r²SCAN gives YNb2Fe9 (R-3m, No. 166) a mean Bader basin volume (Y) of 14.0 Å³, a mean Bader basin volume (Nb) of 15.6 Å³ and a mean Bader basin volume (Fe) of 13.7 Å³.
r²SCAN predicts that Ag3GaAl4 (Pmn2_1, No. 31) has a mean Bader basin volume (Ag) of 22.3 Å³, a mean Bader basin volume (Ga) of 19.2 Å³ and a mean Bader basin volume (Al) of 13.3 Å³.
r2SCAN+rVV10 predicts that C2H7IN6 (Pna2_1, No. 33) has a mean Bader basin volume (C) of 7.5 Å³, a mean Bader basin volume (H) of 4.7 Å³, a mean Bader basin volume (N) of 13.5 Å³ and a mean Bader basin volume (I) of 56.9 Å³.
r2SCAN+rVV10 gives C24H26N8 (P-1) a mean Bader basin volume (C) of 8.9 Å³, a mean Bader basin volume (H) of 6.5 Å³ and a mean Bader basin volume (N) of 14.9 Å³.
r2SCAN+rVV10 predicts that C4O4N4Cl2 (P21/c) has a mean Bader basin volume (C) of 7.7 Å³, a mean Bader basin volume (O) of 14.9 Å³, a mean Bader basin volume (N) of 10.2 Å³ and a mean Bader basin volume (Cl) of 28.5 Å³.
r2SCAN+U+rVV10 predicts that CrNpCl6 (C2/m, No. 12) has a mean Bader basin volume (Cr) of 9.3 Å³, a mean Bader basin volume (Np) of 20.6 Å³ and a mean Bader basin volume (Cl) of 29.2 Å³.
r²SCAN gives LaCuSiN (P4/nmm, No. 129) a mean Bader basin volume (La) of 19.9 Å³, a mean Bader basin volume (Cu) of 14.2 Å³, a mean Bader basin volume (Si) of 12.9 Å³ and a mean Bader basin volume (N) of 16.1 Å³.
r2SCAN+U gives SrMo3(BO3)4 (P1, No. 1) a mean Bader basin volume (Sr) of 16.4 Å³, a mean Bader basin volume (Mo) of 12.0 Å³, a mean Bader basin volume (B) of 1.5 Å³ and a mean Bader basin volume (O) of 13.8 Å³.
r2SCAN+U predicts that Sr7Mn4O13 (P2_1/c, No. 14) has a mean Bader basin volume (Sr) of 16.5 Å³, a mean Bader basin volume (Mn) of 9.5 Å³ and a mean Bader basin volume (O) of 14.2 Å³.
r2SCAN+rVV10 gives Ba2BiInS5 (Cmc21) a mean Bader basin volume (Ba) of 26.1 Å³, a mean Bader basin volume (Bi) of 22.2 Å³, a mean Bader basin volume (In) of 18.3 Å³ and a mean Bader basin volume (S) of 30.4 Å³.
r2SCAN+rVV10 gives Y2SnSb (Cmcm) a mean Bader basin volume (Y) of 17.4 Å³, a mean Bader basin volume (Sn) of 36.7 Å³ and a mean Bader basin volume (Sb) of 42.4 Å³.
r2SCAN+U predicts that Fe3B7O13I (R3c, No. 161) has a mean Bader basin volume (Fe) of 11.0 Å³, a mean Bader basin volume (B) of 1.2 Å³, a mean Bader basin volume (O) of 11.8 Å³ and a mean Bader basin volume (I) of 35.5 Å³.
r2SCAN+U gives double perovskite NaLaFeWO6 a mean Bader basin volume (Na) of 8.5 Å³, a mean Bader basin volume (La) of 17.2 Å³, a mean Bader basin volume (Fe) of 9.3 Å³, a mean Bader basin volume (W) of 8.6 Å³ and a mean Bader basin volume (O) of 13.2 Å³.
r²SCAN gives ZrNbCu2Si4 (P4mm, No. 99) a mean Bader basin volume (Zr) of 13.5 Å³, a mean Bader basin volume (Nb) of 14.1 Å³, a mean Bader basin volume (Cu) of 12.0 Å³ and a mean Bader basin volume (Si) of 16.4 Å³.
r²SCAN predicts that IrPt4 (I4/m, No. 87) has a mean Bader basin volume (Ir) of 14.8 Å³ and a mean Bader basin volume (Pt) of 15.1 Å³.
r²SCAN gives Sr2MgReN4 (P2_1/m, No. 11) a mean Bader basin volume (Sr) of 17.1 Å³, a mean Bader basin volume (Mg) of 5.4 Å³, a mean Bader basin volume (Re) of 13.1 Å³ and a mean Bader basin volume (N) of 17.3 Å³.